Task: estimate the DFT-r2SCAN result for a random alloy of Co0.25Mn0.75Si (P213).
Answer: energy of formation -0.34 eV/atom

Task: estimate the DFT-r2SCAN result for a random alloy of Zr3Si0.5As0.5 (P42/n).
Answer: energy of formation -0.72 eV/atom

Task: estimate the r2SCAN+U result for a random alloy of LaTi0.75Y0.25O3 (Pnma).
Answer: energy of formation -3.62 eV/atom

Q: What does r2SCAN+U give for a random alloy of GdV0.625Ga0.375O3 (Pnma)?
A: The energy of formation is -3.15 eV/atom.

Q: What does DFT-r2SCAN give for a randomly substituted solid solution of (Nb$_x$Mo$_{1-x}$)$_2$O$_5$ (x = 0.625) (#15)?
A: The energy of formation is -2.56 eV/atom.

Task: estimate the r2SCAN+U result for brownmillerite Ca$_2$GaMnO$_5$ (#46).
Answer: energy of formation -2.69 eV/atom

Q: What does r2SCAN+U give for a randomly substituted solid solution of Zn$_x$Fe$_{1-x}$V$_2$O$_4$ (x = 0.25) (#88)?
A: The energy of formation is -2.27 eV/atom.

Q: What does r2SCAN+rVV10 give for Cl$_6$Cu$_2$Tc (#148)?
A: The energy of formation is -0.89 eV/atom.

Task: estimate the DFT-r2SCAN result for Zr4N5 (C2/m).
Answer: energy of formation -1.84 eV/atom

Q: What does DFT-r2SCAN give for a randomly substituted solid solution of Cu$_{1-x}$Ag$_x$ (x = 0.746) (#225)?
A: The energy of formation is 0.08 eV/atom.

Task: estimate the DFT-r2SCAN result for a randomly substituted solid solution of CaAuZn (#74).
Answer: energy of formation -0.61 eV/atom

Q: What does DFT-r2SCAN give for NiPt$_4$ (#87)?
A: The energy of formation is -0.05 eV/atom.

Task: estimate the DFT-r2SCAN result for Bi4Ge3O12 (I-43d).
Answer: energy of formation -1.60 eV/atom

Q: What does DFT-r2SCAN give for La$_{16}$Ni$_8$O$_{33}$ (#82)?
A: The energy of formation is -2.94 eV/atom.

Q: What does r2SCAN+rVV10 give for MoSeTe (#164)?
A: The energy of formation is -0.50 eV/atom.

Q: What does DFT-r2SCAN give for a randomly substituted solid solution of (Gd$_x$Y$_{1-x}$)$_2$WO$_6$ (x = 0.125) (#19)?
A: The energy of formation is -3.30 eV/atom.

Q: What does DFT-r2SCAN give for barium zinc oxide (BaZnO$_2$) (#152)?
A: The energy of formation is -2.26 eV/atom.

Task: estimate the DFT-r2SCAN result for a random alloy of Sn0.25Ir0.75O2 (P42/mnm) (remark: Its Ir was calculated without spin, though such an ion may have a moment. In our three tests the state with spin was the lower, so these values may be a wrong state's).
Answer: energy of formation -1.14 eV/atom

Q: What does r2SCAN+U give for a randomly substituted solid solution of Ni$_x$Mn$_{1-x}$MoO$_4$ (x = 0.75) (#13)?
A: The energy of formation is -1.82 eV/atom.

Task: estimate the r2SCAN+rVV10 result for HfSe$_4$Ta (#10).
Answer: energy of formation -1.19 eV/atom

Q: What does r2SCAN+rVV10 give for Bi$_4$InTe$_7$ (#164)?
A: The energy of formation is -0.28 eV/atom.

Q: What does DFT-r2SCAN give for a randomly substituted solid solution of In$_x$Bi$_{1-x}$N (x = 0.933) (#186)?
A: The energy of formation is -0.02 eV/atom.

Task: estimate the DFT-r2SCAN result for BiZn2O2(PO4) (Pnma).
Answer: energy of formation -1.90 eV/atom

Q: What does r2SCAN+U give for a random alloy of Ca0.5Sr0.5V4O9 (P4/n)?
A: The energy of formation is -2.65 eV/atom.